According to r2SCAN+rVV10//rev-vdW-DF2, the TiF$_4$* + H* → TiF$_3$* + HF* step on the (100) surface of TiN with mixed N/Ti termination (remark: the same calculation in rev-vdW-DF2 missed its lab check; freeing the products takes more than this barrier; a reactant or product has no intact minimum) has an E$_{TS}$ − E$_{IS}$, with the reactants adsorbed separately as the initial state of 2.53 eV.

According to LAK + Boltzmann transport with a constant relaxation time, HfNiGe (hafnium nickel germanide) [Pnma] (geometry optimized at the r²SCAN level, axis convention b < a < c) (remark: the same calculation in r2SCAN missed its lab check on Hall coefficients for a constant mean free path; so anisotropic that a polycrystal's value can lie far from the mean) has an ordinary low-field Hall coefficient R$_H$ for B ∥ a at 295 K (negative for electrons) of -175 ×10⁻¹⁰ m³/C, an ordinary R$_H$ at 295 K (H ∥ b, low-field limit, negative if electron-like) of 39.6 ×10⁻¹⁰ m³/C, an ordinary weak-field Hall coefficient at 295 K with the field along the c axis (negative for electron-like carriers) of 108 ×10⁻¹⁰ m³/C and an orientation-averaged normal Hall coefficient at 295 K (low field, negative for n-type conduction) of -9.23 ×10⁻¹⁰ m³/C.

At the harmonic transition-state theory on optB88-vdW//rev-vdW-DF2 level, CH$_3$C(C)OH* + O* -> CH$_3$C(C)O* + OH* on Ru (0001) (remark: the same calculation in rev-vdW-DF2 missed its lab check on barriers; no saddle was found on the path) shows a log10 k$_{fwd}$ (s⁻¹ per site, unit coverages) at 200 °C of 8.0, a log10 k$_{fwd}$ (s⁻¹ per site, unit coverages) at 300 °C of 9.0 and a log10 k$_{fwd}$ (s⁻¹ per site, unit coverages) at 400 °C of 9.7.

According to PBE0-D3(BJ) on r2SCAN+rVV10 geometries, the reaction Si-O + HF → Si-F + H-O of one molecule with one Si-O bond in organosilicate glass (SiCOH) with one methyl group to each Si (modelled as Si22C22O33H66) (at one 1.62 Å bond picked as typical, with the attacked Si bonded to 3 O and 1 C, and the leaving O to 2 Si at an angle of 150° to the bond) (remark: the same calculation in r2SCAN+rVV10 missed its lab check on reaction energies; the glass is a bond-switching model) has a reaction energy ΔE referenced to the isolated molecule and the bare glass, negative if favorable of -0.43 eV.

At the DFT-LDA level, wurtzite Al$_{0.67}$Sc$_{0.33}$N alloyed with Hf at 4.17% of the metal sites and C at 4.17% of the non-metal sites (zero stress, one Al$_{30}$Sc$_{16}$Hf$_2$C$_2$N$_{46}$ special quasirandom structure (SQS), single-domain) (remark: not checked against measurements) shows a piezoelectric stress constant e33 of 3.28 C m⁻², a piezoelectric stress constant e31 of -0.85 C m⁻², a piezoelectric stress constant e15 of -0.21 C m⁻² and a piezoelectric modulus e$_{31}$,f of a laterally clamped film of -3.54 C m⁻².

According to ωB97M-V/SMD//B3LYP-D4, the intermediate in the aqueous cleavage of the Si-N bond of Si(OH)3-NHSiH3 (a cluster model of silicon nitride) by HCl (3 further explicit waters, etchant at 1 mol/L, its parts already together, associative path; at this point: adduct) has a Si–N(leaving group) Wiberg bond index of 0.48, an IAO net charge q(Si) of the central atom of 1.77 e, an IAO charge on the leaving N of -0.94 e and a Wiberg bond order of the new Si–Cl bond of 0.50.

According to HSE06-D3(BJ)//r2SCAN+rVV10, the etch step (*O)2SiF2 + HCl(g) → (*O)SiClF2 + *OH (HCl breaking the Si-O back bond; once the site has reacted with 1 HF) on a-SiO$_2$ with a free-OH surface coverage of 1.4 groups/nm² (Si site, starting coordination 2 F (1.58, 1.58 Å) + 2 O (1.59, 1.60 Å), rupture of the 1.60 Å bond, lateral cell area 1.45 nm²) (remark: one patch of a glass that a learned potential made; one site of one small amorphous model; the surface is metastable, as it has a lower form) has a calculated band gap of the thin slab before the reaction step, including surface states of 7.01 eV, an E$_{HOMO}$ − E$_{vac}$ of the slab before reaction of -9.08 eV, a slab LUMO energy vs. vacuum before the reaction step of -2.07 eV, a calculated E$_g$ of the thin slab at the TS, surface states included of 6.61 eV and a calculated energy gap E$_g$ of the thin slab with its surface states after reaction, before product desorption of 7.09 eV.

At the r2SCAN+rVV10 level, the etch step (*N)2(*NH)SiF + HCl(g) → (*N)2SiClF···*NH2 (HCl adding across the Si-N back bond (to *NH)) on β-Si3N4(0001) with 6.0 F and 6.0 NH per nm² (1.50 nm² cell) shows an out-of-plane dipole change per cell at the transition state (relative to the surface before reaction, positive outwards) of -0.80 e Å and a Δμ$_z$ per cell (surface with adsorbed products − initial surface, z pointing out of the surface) of -0.33 e Å.